Relaxed structures from a DFT study of Si on Al's site near the interface of amorphous Al2O3 on amorphous InGaZn4O7

They can include metastable forms and reference structures, such as a clean host or a free molecule. Learned potentials proposed many of the starting structures, and made any amorphous part.

A periodic cell (Al51Ga11In11O155SiZn44, net moment 1 μB), relaxed in r2SCAN:
273
Lattice="11 0 0 0 11 0 0 0 25.5228" pbc="T T T"
Al 3.616 1.351 0.035
Zn 3.548 4.383 0.056
Zn 0.548 1.329 0.211
O 5.501 3.883 0.169
O 8.554 7.744 0.168
Al 10.67 4.567 0.352
Zn 2.218 6.985 0.419
Zn 5.077 8.633 0.405
Ga 6.633 0.49 0.523
Zn 10.499 7.89 0.467
O 6.997 9.721 0.59
In 7.549 5.799 0.686
O 3.197 8.851 0.796
Zn 8.613 2.29 1.431
O 2.982 5.59 1.437
O 5.999 7.191 1.426
O 3.941 1.865 1.693
O 10.414 1.534 1.819
O 6.866 1.355 2.125
O 7.737 3.959 2.06
O 10.843 4.45 2.137
O 0.88 7.585 2.075
In 7.742 8.433 2.132
In 5.684 3.173 2.283
Zn 4.461 6.493 2.382
O 8.668 6.565 2.535
Zn 1.346 5.666 2.587
Zn 2.365 8.888 2.653
Zn 10.731 10.873 2.789
O 9.55 9.333 2.95
O 1.682 10.673 3.015
Ga 3.059 0.939 3.057
Zn 0.33 2.749 3.164
O 4.872 4.852 3.323
Zn 10.507 7.667 3.522
In 8.94 4.793 3.625
O 3.814 7.896 3.606
O 6.971 9.569 3.669
Zn 6.346 0.583 3.839
O 2.156 2.413 3.804
O 4.428 10.949 3.785
O 5.442 2.461 4.419
O 1.947 5.456 4.444
Zn 5.245 8.98 4.437
Ga 8.68 10.004 4.609
O 10.19 3.34 4.701
In 3.418 3.835 4.681
O 10.309 0.151 4.772
Zn 5.746 5.769 4.812
O 0.968 8.386 4.801
O 9.947 6.319 5.004
Zn 2.626 7.275 5.054
Zn 1.07 10.343 5.218
O 7.563 5.007 5.257
O 7.694 0.43 5.352
O 6.379 7.398 5.549
Zn 4.392 0.625 5.648
In 0.364 4.822 5.742
O 8.947 8.654 5.842
Zn 9.449 1.593 5.855
Ga 8.156 6.863 5.886
O 2.538 0.306 6.128
O 4.673 4.675 6.079
In 6.472 3.263 6.158
O 5.057 9.792 6.215
O 1.883 3.596 6.633
In 10.817 7.998 6.562
O 3.327 7.736 6.782
Zn 1.532 1.684 6.893
Zn 6.684 10.768 6.907
O 5.485 1.463 7.085
O 8.227 2.476 7.12
Zn 5.405 8.137 7.209
O 0.862 9.587 7.346
Zn 2.959 9.638 7.32
O 0.589 6.204 7.399
O 10.751 1.492 7.528
O 8.683 6.828 7.718
Zn 4.679 5.11 7.952
O 6.237 4.019 8.22
Zn 2.394 6.807 8.151
O 6.801 9.566 8.42
Zn 9.732 2.884 8.453
Ga 1.971 3.847 8.494
O 5.572 6.759 8.543
Zn 4.246 1.221 8.553
Zn 0.105 10.864 8.565
Zn 6.979 2.288 8.7
Zn 7.272 5.639 8.767
Zn 10.227 5.748 8.848
O 3.892 10.336 8.923
O 2.622 2.182 8.964
O 3.111 5.153 9.085
O 8.777 4.487 9.244
In 8.395 8.431 9.158
O 0.349 3.99 9.318
O 9.545 10.136 9.619
O 2.241 7.891 9.673
O 5.71 1.39 9.939
Zn 5.678 10.182 10.012
O 8.582 2.038 10.06
O 1.143 0.026 10.245
O 10.313 7.211 10.161
Zn 5.526 7.285 10.396
O 7.503 7.043 10.463
In 2.828 9.655 10.645
Ga 8.5 0.318 10.675
Ga 8.407 3.736 10.923
Ga 1.02 7.281 10.872
In 2.137 1.747 10.988
Zn 3.423 5.192 11.133
Zn 0.361 4.395 11.29
O 4.701 8.823 11.255
Zn 10.785 9.975 11.29
O 7.164 10.284 11.282
Ga 5.439 2.468 11.37
O 6.641 3.879 11.385
O 3.774 3.28 11.65
O 1.641 5.754 11.679
O 3.442 0.353 11.83
O 9.555 4.908 11.791
Zn 8.972 6.898 11.767
O 4.902 6.153 11.973
O 1.17 8.791 11.955
O 0.61 2.637 12.122
O 9.617 0.272 12.164
Zn 6.445 5.317 12.735
O 9.369 8.54 12.757
Ga 10.118 1.802 12.988
Zn 4.784 7.866 12.975
Zn 7.8 9.649 12.995
O 5.64 1.608 13.117
O 8.526 2.767 13.108
Al 4.073 0.652 13.422
O 7.99 6.126 13.65
Zn 0.078 8.592 13.598
Zn 4.177 3.496 13.738
Zn 9.288 4.721 13.728
Zn 1.402 2.801 14.14
O 3.039 7.523 14.054
O 6.366 8.335 14.109
O 3.112 1.895 14.151
Ga 7.031 2.402 14.154
O 6.088 4.079 14.309
O 2.654 4.726 14.281
O 0.522 6.781 14.309
O 4.226 10.08 14.322
O 0.055 1.323 14.433
O 10.782 4.003 14.518
Si 2.105 6.255 14.539
O 7.214 10.681 14.587
O 1.236 9.735 14.733
Al 7.625 7.3 14.948
Al 2.854 9.082 14.968
Al 5.806 9.778 15.242
Al 0.312 0.036 15.523
O 7.739 1.909 15.818
O 9.183 7.755 15.843
Al 8.086 0.204 16.004
Al 5.914 4.798 16.034
O 9.671 10.433 15.955
O 4.312 5.654 16.077
Al 0.02 6.865 16.067
O 4.613 3.208 16.174
Al 10.857 3.898 16.23
O 1.842 6.176 16.19
O 6.764 6.427 16.191
O 1.573 3.267 16.31
Al 3.116 4.262 16.275
O 5.346 0.163 16.565
O 3.195 8.624 16.596
O 6.447 8.929 16.693
O 10.178 5.491 16.759
O 0.91 0.544 17.015
O 7.429 4.208 16.954
Al 9.72 9.014 17
O 0.348 8.317 17.077
Al 4.87 1.771 17.153
O 9.87 2.939 17.26
Al 7.973 2.578 17.536
Al 3.473 6.401 17.51
Al 1.623 1.973 17.57
Al 8.594 5.362 17.619
O 7.735 0.016 17.755
Al 6.401 7.456 17.777
Al 1.95 8.722 17.837
O 3.299 1.528 17.963
O 3.074 4.674 18.023
Al 6.086 10.246 17.995
O 6.191 2.373 18.226
O 5.023 6.527 18.448
O 7.769 6.609 18.565
O 2.432 7.251 18.642
O 9.461 9.436 18.696
O 2.201 10.084 18.883
O 1.088 2.912 18.962
O 8.798 1.905 19.083
Al 10.198 3.074 19.14
O 5.925 8.809 19.057
O 9.138 4.562 19.161
Al 8.935 0.148 19.263
O 5.11 0.159 19.347
Al 3.343 0.362 19.307
Al 2.509 4.157 19.605
Al 5.756 3.092 19.755
O 3.957 3.062 20.149
O 6.448 4.693 20.081
O 1.108 5.312 20.067
Al 5.183 5.924 20.102
Al 9.995 8.509 20.088
Al 8.151 5.637 20.195
O 0.72 8.424 20.171
O 10.67 0.269 20.279
Al 1.993 6.985 20.347
O 9.322 6.998 20.481
Al 1.175 10.161 20.461
O 3.558 5.556 20.642
Al 5.022 8.635 20.578
O 7.759 10.797 20.572
O 2.452 0.431 20.838
Al 6.119 0.336 20.909
O 10.509 3.044 20.968
O 3.298 8.328 20.991
O 5.947 2.067 21.179
O 5.853 7.156 21.191
Al 0.521 4.404 21.438
Al 10.738 1.442 21.694
O 9.52 9.191 21.662
O 5.289 9.97 21.669
Al 4.307 2.601 21.885
O 2.143 3.788 22.012
O 8.346 5.563 22.049
O 1.817 6.642 22.148
Al 9.022 7.306 22.213
Al 8.407 10.479 22.251
O 0.937 10.081 22.391
O 9.225 1.13 22.538
Al 3.266 5.327 22.519
Al 2.346 0.32 22.629
O 3.979 1.128 22.795
O 4.704 4.078 22.82
Al 2.967 8.059 22.77
O 1.067 1.629 22.941
O 6.829 0.311 22.991
O 10.751 4.836 22.977
O 7.619 7.958 23.007
Al 5.968 7.217 23.1
O 4.205 6.814 23.157
O 10.431 7.499 23.291
O 7.533 3.378 23.398
Al 8.927 4.588 23.363
Al 10.612 9.311 23.412
Al 5.062 10.538 23.408
O 3.253 9.828 23.495
Al 7.884 1.66 23.561
Al 0.81 6.357 23.683
Al 1.636 3.266 23.771
O 8.96 9.949 23.917
Al 6.025 4.218 24.015
O 2.26 5.077 24.083
O 5.739 8.856 24.11
O 6.535 5.877 24.209
O 1.936 7.851 24.247
Al 7.694 8.885 24.575
O 3.028 2.737 24.735
Al 2.114 9.561 25.028
O 5.041 0.397 25.093
O 0.391 3.157 25.102
O 9.057 4.718 25.139
O 0.293 9.526 25.115
O 7.997 1.47 25.281
O 2.168 0.329 25.45
O 0.327 6.135 25.438

A periodic cell (Al51Ga11In11O155SiZn44, charge +1), relaxed in r2SCAN:
273
Lattice="11 0 0 0 11 0 0 0 25.5228" pbc="T T T"
O 2.172 0.324 0.018
Zn 3.557 4.394 0.049
Al 3.614 1.357 0.057
Zn 0.548 1.332 0.215
O 5.51 3.894 0.172
O 8.556 7.756 0.178
Al 10.679 4.579 0.357
Zn 2.245 6.969 0.381
Zn 10.512 7.906 0.437
Zn 5.083 8.642 0.386
Ga 6.639 0.506 0.512
O 6.997 9.736 0.587
In 7.555 5.819 0.665
O 3.202 8.843 0.799
Zn 8.613 2.315 1.422
O 2.985 5.599 1.449
O 6.007 7.2 1.435
O 3.944 1.884 1.714
O 10.416 1.563 1.845
O 6.865 1.374 2.121
O 7.753 3.99 2.072
O 10.844 4.475 2.15
O 0.865 7.606 2.092
In 7.74 8.454 2.127
In 5.693 3.2 2.274
Zn 4.456 6.521 2.384
Zn 1.345 5.704 2.588
O 8.701 6.61 2.58
Zn 2.353 8.895 2.637
Zn 10.707 10.901 2.805
O 9.531 9.368 2.97
Ga 3.041 0.956 3.055
O 1.664 10.681 3.057
Zn 0.329 2.784 3.176
O 4.876 4.882 3.331
Zn 10.476 7.68 3.525
In 8.943 4.823 3.645
O 3.786 7.902 3.632
O 6.941 9.573 3.668
Zn 6.313 0.606 3.833
O 2.154 2.433 3.823
O 4.4 10.978 3.812
O 5.453 2.501 4.401
Zn 5.237 8.973 4.443
O 1.941 5.46 4.456
Ga 8.646 10.011 4.615
O 10.198 3.373 4.723
In 3.43 3.853 4.658
O 10.283 0.166 4.806
Zn 5.734 5.775 4.839
O 0.933 8.382 4.843
O 9.951 6.316 5.06
Zn 2.606 7.29 5.089
Zn 1.047 10.337 5.188
O 7.557 5.023 5.278
O 7.655 0.434 5.352
O 6.358 7.399 5.585
Zn 4.316 0.586 5.672
In 0.374 4.836 5.769
O 8.923 8.653 5.835
Zn 9.429 1.584 5.893
Ga 8.135 6.87 5.922
O 4.641 4.675 6.1
O 2.46 0.282 6.166
In 6.447 3.26 6.165
O 4.999 9.769 6.217
In 10.773 7.971 6.598
O 1.825 3.604 6.699
O 3.271 7.698 6.851
Zn 6.625 10.785 6.891
Zn 1.523 1.679 6.992
O 5.412 1.467 7.063
O 8.192 2.465 7.122
Zn 5.36 8.143 7.239
Zn 2.895 9.613 7.339
O 0.579 6.185 7.452
O 0.832 9.5 7.46
O 10.718 1.503 7.589
O 8.721 6.877 7.752
Zn 4.675 5.123 7.983
O 6.246 4.038 8.211
Zn 2.346 6.812 8.261
O 6.73 9.598 8.407
Zn 9.689 2.87 8.495
Zn 4.215 1.181 8.564
Ga 1.974 3.845 8.557
O 5.596 6.76 8.551
Zn 0.079 10.847 8.598
Zn 6.947 2.308 8.731
Zn 7.304 5.63 8.804
O 2.57 2.13 8.927
O 3.843 10.294 8.927
Zn 10.274 5.736 8.964
O 3.132 5.12 9.165
In 8.302 8.481 9.155
O 8.809 4.469 9.277
O 0.423 4.043 9.488
O 9.516 10.113 9.624
O 5.673 1.381 9.932
O 2.379 7.672 9.929
O 8.537 2.03 10.045
Zn 5.648 10.206 10.043
O 10.446 7.119 10.316
O 1.138 10.976 10.254
O 7.529 7.042 10.448
Zn 5.522 7.278 10.405
Ga 8.513 0.328 10.707
In 2.821 9.607 10.671
In 2.133 1.698 10.988
Ga 8.407 3.694 10.992
Ga 1.077 7.257 11.125
Zn 3.449 5.124 11.217
O 4.735 8.829 11.266
Zn 10.748 9.944 11.329
O 7.166 10.286 11.27
Ga 5.399 2.45 11.384
O 6.61 3.866 11.356
Zn 0.402 4.414 11.449
O 3.716 3.206 11.606
O 3.467 0.309 11.81
O 9.565 4.896 11.811
Zn 8.986 6.91 11.779
O 4.911 6.145 11.958
O 1.19 8.848 12.043
O 9.669 0.35 12.134
O 0.676 2.63 12.156
O 1.704 5.788 12.176
Zn 6.42 5.28 12.745
O 9.369 8.63 12.664
Ga 10.15 1.856 13.038
O 8.504 2.743 13.014
Zn 4.743 7.841 12.984
Zn 7.734 9.613 12.989
O 5.625 1.583 13.122
Al 4.077 0.532 13.42
O 7.972 6.158 13.602
Zn 10.995 8.662 13.661
Zn 9.279 4.797 13.753
O 2.942 7.43 13.92
Zn 4.246 3.313 13.956
Ga 7.062 2.376 14.127
Si 1.928 6.096 14.082
O 0.325 6.754 14.127
O 6.356 8.316 14.095
O 3.138 1.722 14.223
Zn 1.476 2.697 14.164
O 2.685 4.576 14.183
O 6.143 4.054 14.315
O 4.198 9.948 14.322
O 0.116 1.23 14.404
O 10.692 3.854 14.435
O 7.197 10.658 14.58
O 1.238 9.646 14.829
Al 7.606 7.292 14.94
Al 2.829 8.893 14.955
Al 5.79 9.755 15.242
Al 0.334 10.999 15.558
O 7.774 1.887 15.777
O 1.71 5.989 15.849
O 9.159 7.767 15.772
Al 0.028 6.787 15.942
O 9.682 10.397 15.95
Al 8.103 0.177 15.982
Al 5.886 4.798 16.035
O 4.323 5.72 16.012
O 4.542 3.261 16.117
Al 2.97 4.45 16.148
O 1.535 3.257 16.246
Al 10.816 3.859 16.16
O 6.803 6.405 16.203
O 5.313 0.162 16.533
O 10.103 5.455 16.631
O 3.179 8.377 16.588
O 6.425 8.921 16.688
O 7.394 4.178 16.954
O 0.335 8.201 17.044
Al 9.728 8.955 16.974
O 0.875 0.556 17.05
Al 4.824 1.8 17.082
O 9.856 2.915 17.231
Al 1.618 1.999 17.526
Al 7.958 2.55 17.513
Al 3.564 6.511 17.457
Al 8.563 5.353 17.57
O 7.723 0.026 17.73
Al 6.439 7.468 17.791
Al 1.907 8.639 17.837
O 3.282 1.532 17.926
O 3.026 4.774 17.917
Al 6.074 10.261 17.978
O 6.15 2.361 18.176
O 5.064 6.532 18.444
O 7.804 6.616 18.555
O 2.439 7.203 18.64
O 9.457 9.42 18.664
O 2.213 10.042 18.819
O 1.091 2.957 18.907
O 8.784 1.906 19.072
Al 10.196 3.074 19.103
O 9.157 4.568 19.117
O 5.946 8.821 19.056
Al 8.931 0.144 19.239
Al 3.328 0.344 19.245
O 5.09 0.147 19.321
Al 2.498 4.201 19.482
Al 5.736 3.104 19.708
O 3.936 3.124 20.083
O 6.461 4.694 20.059
O 1.127 5.301 20.077
Al 5.199 5.931 20.104
O 0.722 8.414 20.124
Al 9.992 8.502 20.067
Al 8.18 5.625 20.172
O 10.664 0.254 20.251
Al 2.019 6.966 20.347
Al 1.175 10.147 20.413
O 9.334 6.991 20.479
O 3.566 5.59 20.637
Al 5.029 8.65 20.573
O 7.747 10.809 20.555
O 2.439 0.426 20.78
Al 6.099 0.355 20.872
O 10.536 3.025 20.937
O 3.299 8.347 20.985
O 5.896 2.08 21.137
O 5.857 7.17 21.193
Al 0.564 4.362 21.431
O 9.515 9.19 21.646
Al 10.739 1.425 21.671
O 5.289 9.991 21.662
Al 4.242 2.644 21.838
O 2.188 3.761 22.046
O 8.363 5.551 22.041
O 1.825 6.648 22.15
Al 9.024 7.299 22.204
Al 8.397 10.486 22.229
O 0.944 10.07 22.351
O 9.227 1.13 22.521
Al 3.28 5.341 22.517
Al 2.346 0.322 22.576
O 3.957 1.153 22.759
O 4.711 4.092 22.809
Al 2.966 8.079 22.762
O 1.062 1.615 22.938
O 6.829 0.331 22.993
O 10.782 4.809 22.972
O 7.626 7.945 23.015
Al 5.969 7.227 23.095
O 4.205 6.836 23.163
O 10.432 7.498 23.288
O 7.546 3.38 23.404
Al 8.95 4.579 23.353
Al 10.613 9.317 23.38
Al 5.061 10.575 23.392
O 3.246 9.858 23.499
Al 7.896 1.662 23.556
Al 0.815 6.358 23.671
Al 1.639 3.262 23.78
O 8.958 9.954 23.899
Al 6.031 4.22 24.002
O 2.273 5.092 24.095
O 5.746 8.876 24.101
O 6.527 5.883 24.216
O 1.936 7.87 24.242
Al 7.696 8.896 24.564
O 3.022 2.738 24.757
Al 2.117 9.577 25.029
O 5.042 0.424 25.089
O 0.394 3.159 25.118
O 9.068 4.731 25.137
O 0.292 9.548 25.093
O 8.017 1.477 25.283
O 0.338 6.146 25.439

A periodic cell (Al51Ga11In11O155SiZn44, charge +1), relaxed in r2SCAN:
273
Lattice="11 0 0 0 11 0 0 0 25.5228" pbc="T T T"
Al 3.615 1.343 0.041
Zn 3.545 4.379 0.058
Zn 0.548 1.322 0.215
O 5.504 3.887 0.173
O 8.552 7.732 0.167
Al 10.67 4.562 0.361
Zn 2.214 6.986 0.423
Zn 5.079 8.63 0.4
Ga 6.632 0.478 0.527
Zn 10.498 7.889 0.47
O 6.986 9.707 0.582
In 7.551 5.795 0.683
O 3.198 8.844 0.794
Zn 8.612 2.274 1.429
O 2.975 5.587 1.435
O 6.003 7.183 1.426
O 3.942 1.856 1.7
O 10.417 1.534 1.831
O 6.87 1.343 2.127
O 7.757 3.956 2.061
O 0.88 7.585 2.089
In 7.745 8.433 2.123
O 10.843 4.45 2.151
In 5.7 3.172 2.269
Zn 4.452 6.501 2.372
Zn 1.346 5.673 2.589
O 8.679 6.573 2.551
Zn 2.366 8.895 2.648
Zn 10.74 10.866 2.795
O 9.55 9.338 2.934
O 1.683 10.673 3.012
Ga 3.057 0.935 3.063
Zn 0.333 2.741 3.166
O 4.86 4.854 3.296
Zn 10.49 7.669 3.528
In 8.953 4.791 3.625
O 3.809 7.9 3.604
O 6.965 9.585 3.642
O 2.158 2.409 3.813
O 4.406 10.966 3.834
Zn 6.312 0.613 3.868
O 5.495 2.5 4.369
O 1.963 5.449 4.441
Zn 5.283 8.935 4.429
Ga 8.659 10.007 4.586
O 10.204 3.335 4.705
In 3.435 3.82 4.653
O 10.296 0.148 4.772
Zn 5.748 5.727 4.787
O 0.932 8.361 4.832
O 9.965 6.28 5.012
Zn 2.614 7.294 5.049
O 7.699 0.439 5.348
O 7.57 4.993 5.25
Zn 1.004 10.301 5.279
O 6.349 7.357 5.531
Zn 4.317 0.467 5.726
In 0.385 4.8 5.726
O 8.922 8.613 5.768
Zn 9.448 1.574 5.883
Ga 8.121 6.841 5.879
O 4.665 4.648 6.062
O 2.47 0.218 6.215
In 6.468 3.227 6.153
O 5.163 9.751 6.193
O 1.867 3.565 6.626
In 10.75 7.92 6.574
O 3.288 7.766 6.785
Zn 6.711 10.78 6.919
O 5.443 1.45 7.028
Zn 1.532 1.655 6.961
O 8.228 2.477 7.128
Zn 5.359 8.137 7.208
O 0.591 6.144 7.397
O 0.714 9.548 7.372
O 10.732 1.487 7.549
Zn 2.765 9.57 7.494
O 8.719 6.848 7.695
Zn 4.702 5.105 7.927
Zn 2.397 6.764 8.139
O 6.26 4.032 8.191
O 6.833 9.604 8.448
Zn 4.253 1.22 8.532
Zn 9.718 2.874 8.507
Ga 1.969 3.851 8.481
O 5.58 6.758 8.519
Zn 0.033 10.861 8.61
Zn 7.02 2.34 8.745
Zn 7.291 5.63 8.819
O 2.618 2.179 8.937
Zn 10.217 5.718 8.871
O 3.884 10.346 8.921
O 3.131 5.144 9.048
In 8.431 8.464 9.157
O 0.348 3.962 9.305
O 8.777 4.485 9.335
O 2.213 7.99 9.56
O 9.522 10.171 9.688
O 5.701 1.416 9.905
Zn 5.725 10.224 10.021
O 8.571 2.062 10.071
O 10.31 7.25 10.088
O 1.143 0.022 10.241
O 7.498 7.076 10.432
Zn 5.525 7.289 10.365
In 2.836 9.684 10.667
Ga 8.54 0.378 10.787
Ga 1.025 7.335 10.785
In 2.114 1.749 10.959
Ga 8.434 3.713 11.075
Zn 3.451 5.213 11.127
O 4.721 8.846 11.21
Ga 5.46 2.494 11.338
O 6.619 3.939 11.342
Zn 0.372 4.418 11.275
Zn 10.783 10.01 11.394
O 7.142 10.404 11.362
O 1.658 5.784 11.507
O 3.781 3.288 11.623
Zn 8.967 6.965 11.723
O 9.595 4.986 11.825
O 3.412 0.387 11.866
O 1.221 8.78 11.94
O 4.932 6.168 11.983
O 9.732 0.424 12.192
O 0.704 2.707 12.158
O 9.412 8.672 12.579
Zn 6.527 5.346 12.733
O 8.456 2.704 12.913
Zn 4.863 7.927 12.915
Zn 7.809 9.656 13.015
O 5.647 1.641 13.088
Ga 10.154 1.98 13.107
Al 4.103 0.668 13.434
Zn 4.242 3.469 13.638
Zn 0.097 8.488 13.561
O 7.991 6.223 13.663
Zn 9.773 5.34 13.761
Ga 7.087 2.413 14.097
Zn 1.488 2.725 14.129
O 3.17 7.51 14.076
O 6.351 8.379 14.107
O 3.232 1.907 14.282
O 6.096 4.07 14.304
O 2.769 4.628 14.336
O 0.019 6.751 14.294
O 4.225 10.096 14.322
O 0.168 1.255 14.412
O 10.609 3.762 14.427
O 7.204 10.698 14.59
O 1.239 9.664 14.707
Si 2.88 6.155 14.904
Al 7.522 7.305 14.999
Al 2.863 9.088 14.96
Al 5.794 9.806 15.244
Al 0.318 10.958 15.501
O 7.784 1.925 15.783
O 9.665 10.399 15.93
Al 8.102 0.209 15.988
Al 5.999 4.708 16.024
O 4.121 5.752 15.981
Al 0.058 6.845 16.026
O 8.949 7.74 16.016
Al 10.805 3.816 16.142
O 1.806 6.272 16.128
O 6.552 6.402 16.153
O 1.539 3.204 16.298
O 4.729 3.308 16.326
Al 3.115 4.065 16.345
O 5.356 0.184 16.565
O 3.167 8.631 16.597
O 10.226 5.437 16.706
O 6.361 8.908 16.688
O 7.516 4.223 16.925
O 0.919 0.451 17.007
Al 9.659 8.995 17.016
O 0.295 8.302 17.063
Al 4.918 1.764 17.21
O 9.906 2.885 17.27
Al 8.02 2.578 17.525
Al 1.572 1.902 17.576
Al 8.672 5.378 17.618
Al 3.396 6.379 17.602
O 7.733 10.995 17.736
Al 6.353 7.426 17.761
Al 1.898 8.746 17.817
O 3.293 1.541 17.936
O 3.017 4.661 18.009
Al 6.076 10.221 17.986
O 6.255 2.378 18.245
O 4.987 6.45 18.423
O 7.737 6.574 18.527
O 2.367 7.272 18.655
O 9.461 9.453 18.711
O 2.199 10.08 18.894
O 1.101 2.872 18.973
O 5.871 8.777 19.048
O 8.804 1.903 19.09
Al 10.216 3.062 19.152
O 9.175 4.57 19.156
Al 8.932 0.148 19.266
O 5.112 0.174 19.323
Al 3.339 0.368 19.302
Al 2.5 4.127 19.634
Al 5.794 3.083 19.774
O 3.98 3.053 20.131
O 6.463 4.689 20.091
O 1.099 5.297 20.069
Al 5.182 5.905 20.11
Al 9.98 8.525 20.098
Al 8.151 5.629 20.183
O 0.702 8.426 20.195
O 10.673 0.27 20.288
Al 1.953 6.991 20.364
O 9.276 7.021 20.461
Al 1.173 10.162 20.473
O 3.552 5.538 20.629
Al 5 8.624 20.586
O 7.753 10.787 20.571
O 2.456 0.436 20.84
Al 6.116 0.327 20.904
O 10.511 3.037 20.976
O 3.279 8.315 20.997
O 5.952 2.056 21.192
O 5.84 7.147 21.187
Al 0.518 4.397 21.449
Al 10.735 1.435 21.705
O 9.519 9.192 21.677
O 5.272 9.971 21.658
Al 4.305 2.594 21.884
O 2.152 3.774 21.997
O 8.369 5.549 22.039
O 1.81 6.623 22.153
Al 9.017 7.298 22.209
Al 8.4 10.474 22.257
O 0.936 10.084 22.398
O 9.218 1.124 22.541
Al 3.263 5.318 22.518
Al 2.345 0.32 22.634
O 3.978 1.125 22.799
O 4.704 4.073 22.815
Al 2.963 8.051 22.777
O 6.823 0.299 22.993
O 1.065 1.629 22.95
O 10.758 4.817 22.994
O 7.613 7.947 23.002
Al 5.963 7.209 23.1
O 4.2 6.803 23.154
O 10.428 7.487 23.287
O 7.53 3.372 23.402
Al 8.928 4.578 23.367
Al 10.606 9.304 23.411
Al 5.058 10.534 23.407
O 3.25 9.822 23.497
Al 7.876 1.652 23.562
Al 0.806 6.347 23.691
Al 1.635 3.259 23.777
O 8.954 9.942 23.925
Al 6.024 4.213 24.015
O 2.257 5.064 24.08
O 5.731 8.846 24.101
O 6.537 5.871 24.206
O 1.931 7.843 24.248
Al 7.69 8.874 24.57
O 3.032 2.732 24.74
Al 2.111 9.557 25.027
O 5.039 0.389 25.097
O 0.397 3.152 25.119
O 9.058 4.711 25.145
O 0.29 9.518 25.117
O 7.993 1.461 25.283
O 0.327 6.131 25.448
O 2.165 0.322 25.455
